Simulation summary

GGA-PBE predicts that CdZnS2 in No. 156 has an a of 4.002 angstrom, a cell length c of 6.616 angstrom, a mass per unit volume of 4.377 g cm⁻³ and a mean NN distance of 2.409 angstrom. GGA-PBEsol gives In5Sn in No. 155 (-1% equibiaxial strain in (0001)) an a of 5.745 angstrom, a cell length c of 16.17 angstrom, a mass per unit volume of 7.465 g cm⁻³, a mean NN distance of 3.276 angstrom, a minimum first-shell distance around In of 3.269 angstrom and a longest center-to-vertex distance in the In coordination polyhedron of 3.341 angstrom.